{"formula": "BiGaSb₂Se₆", "case": "2D form", "xc": "HISS", "remark": "doubtful", "conduction band minimum below the vacuum level [eV]": 4.69}
{"formula": "Ta4Mn", "sg": "I4/m", "case": "(110) surface, 15.3 Å film", "xc": "r²SCAN", "surface energy σ [J m⁻²]": 2.86}
{"formula": "S₄Sn₃Te₄Ti", "sg": "Cm, No. 8", "case": "chlorine atom occupying a tellurium lattice site (site 1 of 3), 1 in 8", "xc": "r²SCAN+rVV10+SOC", "substitutional energy [eV]": -1.57}
{"formula": "MgRh₃Y₂", "sg": "P3̄m1, No. 164", "xc": "r²SCAN", "average volume per atom [Å3/atom]": 18.3}
{"formula": "AgO₆V₂", "sg": "P1̄, No. 2", "xc": "SevenNet-0 (machine-learned potential)", "lowest q = 0 optical phonon frequency ν_opt (minus sign if imaginary) [cm-1]": 71.49}
{"formula": "CTe₂Y₄", "sg": "C2/m, No. 12", "xc": "PBEsol", "average volume per atom [Å3/atom]": 24.0}
{"formula": "B₂C₂Sr", "case": "(100) thin film, about 8 Å thick ({110} on the underlying tetragonal axes)", "xc": "PBEsol", "conduction band minimum below the vacuum level [eV]": 3.59}
{"formula": "ordered Sc₀.₇₅In₀.₂₅N", "sg": "Cmmm, No. 65", "case": "yttrium atom occupying a scandium lattice site (site 3 of 3), 1 in 12", "xc": "PET-MAD-S 1.6 (machine-learned potential)", "substitutional energy [eV]": 0.70}
{"formula": "MoPd₇", "sg": "Fmmm, No. 69", "case": "zinc atom occupying a palladium lattice site (next to 2 Mo and 10 Pd), 1 in 28", "xc": "MACE-MPA-0 (machine-learned potential)", "substitutional energy [eV]": -0.66}
{"formula": "Bi₃SbSc₂Te₉", "sg": "P1, No. 1", "case": "neutral bismuth-site vacancy (site 3 of 3), 30-atom cell", "xc": "optB86b-vdW", "remark": "doubtful: the moment doesn't fit the electron count, so bands are partly filled on this k-mesh", "calculated largest gap near E_F [eV]": 0.907, "calculated E_gap (HOMO-LUMO) [eV]": 0.000}
{"formula": "2H delafossite AlCuO₂", "case": "ruthenium atom occupying an aluminum lattice site, 12.5% Ru", "xc": "PBEsol+SOC", "calculated largest gap near E_F [eV]": 1.184, "calculated E_gap (HOMO-LUMO) [eV]": 0.000}
{"formula": "Ca2Pt2In3Sn", "sg": "Cm", "case": "Zn substituting for In (next to 5 Ca, 3 In, 3 Pt and 1 Sn), 8.33% Zn", "xc": "r²SCAN", "mean density of states in a window of roughly ±0.4 eV centred on E_F [states/eV per atom]": 0.357}
{"formula": "V10Mn", "sg": "C2/m", "case": "(100) surface, 6.9 Å film", "xc": "HSE06", "calculated band gap E_g [eV]": 0.00}
{"formula": "C₅Nb₂Ti₃", "sg": "C2/m, No. 12", "case": "neutral hydrogen interstitial defect, 30-atom cell, from the pure elements", "xc": "PBEsol", "defect formation enthalpy ΔH_f [eV]": 1.06}
{"formula": "V2MnGeN", "sg": "I4/mcm", "xc": "PBEsol", "crystallographic density D_x [g/cc]": 7.042, "mean nearest-neighbor separation [Å]": 2.061, "length of lattice vector a [Å]": 5.348, "length of lattice vector c [Å]": 8.030, "V–neighbour distance averaged over the 2 closest atoms [Å]": 1.932}
{"formula": "Au3Ag2In2", "sg": "C2/m", "case": "(100) surface, 5.9 Å film", "xc": "r²SCAN", "remark": "doubtful: it includes the strain energy of another functional's geometry", "surface energy σ [J m⁻²]": 0.68}
{"formula": "Na4LiI5", "sg": "Immm", "xc": "PBEsol", "calculated band gap E_g [eV]": 3.64}
{"formula": "ordered BeGeP₀.₅SbAs₀.₅", "sg": "P1, No. 1", "xc": "PBEsol", "transverse acoustic velocity v_T in polycrystalline form [km s⁻¹]": 3.070, "Debye temperature from elastic constants [K]": 364.0}
{"formula": "C₆MoNb₂Ta₉", "sg": "P3m1, No. 156", "case": "middle pair", "xc": "CHGNet 0.3.0 (machine-learned potential)", "pair binding energy (negative = bound) [eV]": -0.019}
{"formula": "Au₄Pt", "sg": "I4/m, No. 87", "case": "(101)-oriented surface, 6.9 Å film", "xc": "HSE06", "remark": "doubtful: it includes the strain energy of another functional's geometry", "surface energy σ [J m⁻²]": 1.19}
{"formula": "Al₄Ge₂RhY", "sg": "R3̄m, No. 166", "case": "cobalt atom occupying a rhodium lattice site, 1 in 4", "xc": "r²SCAN", "substitutional energy [eV]": 1.52}
{"formula": "BaCaZnSb2", "sg": "Cmc21", "case": "Te substituting for Sb (8-fold site), 1 in 12", "xc": "r²SCAN", "remark": "doubtful", "substitutional energy [eV]": -0.48}
{"formula": "orthorhombic CsMnO4", "sg": "Pnma", "case": "(001) surface, 4.0 Å film", "xc": "r²SCAN", "conduction band minimum below the vacuum level [eV]": 5.03}
{"formula": "Cu₂GaMn", "sg": "Fm3̄m, No. 225", "case": "(110)-oriented surface, 4.1 Å film", "xc": "BEEF-vdW", "remark": "doubtful", "degree of spin polarisation around E_F [%]": -14.70}